Computed values

## K4ZnHgCl8 (space group Pm)
r²SCAN+rVV10 results
CBM effective mass: 0.85 m0

## GeC3O8 (space group C2), +4.5% biaxial strain in the (001) plane, other dimensions held
GLLB-SC results
CBM effective mass: 1.01 m0

## CsCdF2I (space group Pmmm), +1% biaxial strain in (001), no Poisson relaxation
DFT (PBEsol) results
CBM effective mass: 0.35 m0

## AgBiSeTe (space group R3m), -1.2% biaxial strain in the (11-20) plane
revPBE+D3(BJ) results
remark: doubtful: the k-points may have missed a band edge, or a crossing of bands
CBM effective mass: 0.36 m0

## Sr2BiNbO6 (space group I4/m)
DFT (PBEsol) results
CBM effective mass: 0.57 m0

## Sc3InAlN5 (space group R3m)
r²SCAN+rVV10 results
CBM effective mass: 0.49 m0

## SnGe2O6 (space group C2), -1.2% biaxial strain in the (001) plane
TPSS results
CBM effective mass: 0.41 m0

## Sc2InN3 (space group Immm), -3.6% uniaxial strain along [100]
DFT-LDA results
CBM effective mass: 0.38 m0